We ran HSE on a ruthenium-on-aluminum substitution in tetragonal ordered In0.5Al0.5P (P-4m2, #115) and found that its nearest-neighbour distance d_NN of Ru (neighbour: P), charge +1 is 2.28 angstrom, its Ru displacement from the ideal lattice site, charge state +1 is 0.00 angstrom, its nearest-neighbour distance d_NN of Ru (neighbour: P), charge 0 is 2.30 angstrom, its Ru displacement from the ideal lattice site, charge state 0 is 0.13 angstrom, its nearest-neighbour distance d_NN of Ru (neighbour: P), charge -1 is 2.34 angstrom and its Ru displacement from the ideal lattice site, charge state -1 is 0.00 angstrom.